First-principles data

We ran WC on the (11-20) surface of ZrWC2 (P-6m2) (9.1 Å film) (remark: doubtful: it includes the strain energy of another functional's geometry) and found that its surface energy γ is 2.82 J/m^2.